First-principles data

| Compound | Symmetry | Case | Theory | Remark | Surface energy γ [J m-2] |
|---|---|---|---|---|---|
| BiInS2 | #11 | (101) facet | r2SCAN+rVV10 | - | 0.6 |
| CaCdSi2P4 | I-4 | (110) surface | r2SCAN+rVV10 | - | 0.9 |
| α-Cu3V2O8 | P-1 | (210) surface | r2SCAN+U+rVV10 | - | 0.9 |
| Ca6ThO8 | Fm-3m | (211) surface | r2SCAN | - | 1.0 |
| Al2SiZr | #119 | (111) facet | r2SCAN | - | 1.5 |
| B3Ni7 | #186 | (20-21) facet, non-spin-polarized | r2SCAN | - | 2.6 |
| IrNi3Sc4 | #229 | (110) facet, non-spin-polarized | r2SCAN | - | 1.5 |
| Sc2TiIr5B2 | P4/mbm | (100) surface | r2SCAN | - | 2.6 |
| Zr4TiN5 | C2/m | (101) surface | r2SCAN | - | 1.5 |
| Ag8BiGa7Se8S8 | P1 | (010) surface | r2SCAN | - | 0.3 |
| Au4Bi2O5 | #52 | (001) facet | r2SCAN | - | 0.5 |
| RbVN2 | I-42d | (101) surface | r2SCAN+rVV10 | may be polar | 1.4 |
| cubic CdIn2S4 | - | (311) facet | r2SCAN | may be polar | 0.6 |
| CdIn2SiAs4 | I-42m | (101) surface | r2SCAN+rVV10 | - | 0.9 |
| Ce3GeO8 | #121 | (103) facet | r2SCAN | - | 1.1 |
| Lu2O4Sr | #62 | (101) facet | r2SCAN | - | 1.4 |